Calculated properties

According to PBEsol, Li substituting for Ni in Ni2SiO4 in Fd-3m (1 in 8) (remark: doubtful: the moment doesn't fit the electron count, so bands are partly filled on this k-mesh) has a net spin magnetization integrated over the cell of 13.61 μB and a maximum site-projected spin moment of 1.575 μB.
At the r2SCAN level, a H-on-O substitution (H(O)) (site 2 of 2) in BiO₈V₂Y in I4̄m2, #119 (with 4.17% hydrogen) shows a net spin magnetization integrated over the cell of 1 μB.
At the r2SCAN+D3(BJ) level, a neutral missing Zn atom (VZn) in CdMgO₃Zn in P6₃mc, #186 (48 atoms per supercell) shows a net spin magnetization integrated over the cell of 1.975 μB and a maximum site-projected spin moment of 0.488 μB.
According to HISS, N substituting for S (next to 1 Hf and 2 V) in a sheet of Hf2VS4Te2 (1 in 12) has a net spin magnetization integrated over the cell of 4 μB and a maximum site-projected spin moment of 1.826 μB.
At the r2SCAN+D3(BJ)-ATM level, Nb substituting for Si in thortveitite (Sc2Si2O7) in C2/m (1 in 8) shows a net spin magnetization integrated over the cell of 1 μB and a maximum site-projected spin moment of 0.414 μB.
At the PBEsol level, a Co-on-Ti substitution (CoTi) in Ruddlesden–Popper O₇Sr₃Ti₂ (1 of 4 replaced) shows a net spin magnetization integrated over the cell of 1 μB and a maximum site-projected spin moment of 0.713 μB.
At the PBEsol level, a neutral P self-interstitial (Pᵢ) in Al₆AsPSb₄ in P1, #1 (48 atoms per supercell) shows a net spin magnetization integrated over the cell of 1 μB and a maximum site-projected spin moment of 0.265 μB.
At the PBEsol+SOC level, a Cu-on-Zn substitution (CuZn) in ordered Mg₀.₇₅Zn₀.₂₅O in P4̄3m, #215 (1 of 4 replaced) shows a net spin magnetization integrated over the cell of 0.991 μB, a maximum site-projected spin moment of 0.588 μB and a largest single-atom μ_orb (magnitude) of 0.432 μB.
According to HISS, a Pb-on-Fe substitution (PbFe) in L12 FePd₃ (1 of 8 replaced) (remark: doubtful) has a net spin magnetization integrated over the cell of 32.45 μB.
According to PBEsol, neutral antisite Cu on the As sublattice (CuAs) in As₂CuMg₂O₈ in P1̄, #2 (26 atoms per supercell) has a net spin magnetization integrated over the cell of 2 μB and a maximum site-projected spin moment of 0.885 μB.
At the optPBE-vdW level, Pb substituting for In in InGaZnO4 in R3m (1 in 4) (remark: doubtful: the k-mesh, or the interpolation on it, may be too coarse) shows a net spin magnetization integrated over the cell of 0.124 μB and a maximum site-projected spin moment of 0.032 μB.
According to PBEsol, a S-on-I substitution (SI) in IO₆RbSr₂ in R3̄, #148 (1 of 4 replaced) has a net spin magnetization integrated over the cell of 1 μB and a maximum site-projected spin moment of 0.147 μB.
According to PBEsol, a Ge-on-O substitution (Ge(O)) (site 1 of 2) in O₆Ta₂V in P4₂/mnm, #136 (1 of 24 replaced) (remark: not the ground state; doubtful: the cell isn't fully relaxed) has a net spin magnetization integrated over the cell of 10.77 μB and a maximum site-projected spin moment of 2.008 μB.
According to PBEsol, a neutral missing Mg atom (VMg) (site 3 of 3) in AlInMg₃O₆ in R3m, #160 (33 atoms per supercell) has a net spin magnetization integrated over the cell of 1.995 μB and a maximum site-projected spin moment of 0.432 μB.
According to r2SCAN, neutral antisite Ga on the Hf sublattice (GaHf) in GaHf₂O₆Rb in P4/mmm, #123 (30 atoms per supercell) has a net spin magnetization integrated over the cell of 1 μB and a maximum site-projected spin moment of 0.302 μB.
According to r2SCAN+D3(BJ), Co substituting for Ge in GeS2 in P42/nmc (1 in 8) (remark: doubtful: the moment doesn't fit the electron count, so bands are partly filled on this k-mesh) has a net spin magnetization integrated over the cell of 3.219 μB and a maximum site-projected spin moment of 2.180 μB.
According to r2SCAN+rVV10, a Ga-on-Zn substitution (GaZn) in BeS₄Zn₃ in P4̄3m, #215 (1 of 12 replaced) has a net spin magnetization integrated over the cell of 1 μB and a maximum site-projected spin moment of 0.271 μB.
According to EV93, a neutral missing Cs atom (VCs) (7-fold site) in Cs₂O₅Se₂ in P1, #1 (27 atoms per supercell) has a net spin magnetization integrated over the cell of 1.004 μB and a maximum site-projected spin moment of 0.128 μB.
At the PBEsol level, a neutral missing In atom (VIn) (next to 4 S) in AgIn₅S₄Se₄ in P4̄2m, #111 (28 atoms per supercell) (remark: doubtful) shows a net spin magnetization integrated over the cell of 0.336 μB and a maximum site-projected spin moment of 0.108 μB.
At the PBEsol level, the neutral Li interstitial (Liᵢ) in MgO₂V in C2/m, #12 (32 atoms per supercell) (remark: doubtful: the cell isn't fully relaxed) shows a net spin magnetization integrated over the cell of 0.053 μB and a maximum site-projected spin moment of 1.469 μB.
At the r2SCAN level, a Bi-on-W substitution (BiW) (next to 5 S and 1 Te) in a sheet of ordered WS₁.₅Te₀.₅ (1 of 12 replaced) shows a net spin magnetization integrated over the cell of 1 μB and a maximum site-projected spin moment of 0.246 μB.
According to HSE06, an Ir-on-Mg substitution (IrMg) in güggenite (Cu₂MgO₃) (1 of 8 replaced) (remark: doubtful) has a net spin magnetization integrated over the cell of 7 μB.
At the PBEsol+U level, a Zn-on-Mn substitution (ZnMn) in Cs₂F₅Mn in P4/mmm, #123 (1 of 4 replaced) (remark: not the ground state) shows a net spin magnetization integrated over the cell of 11 μB and a maximum site-projected spin moment of 3.587 μB.
At the optB86b-vdW level, Se substituting for Cu in delafossite ScCuO2 in R-3m (1 in 7) shows a net spin magnetization integrated over the cell of 0.999 μB and a maximum site-projected spin moment of 0.251 μB.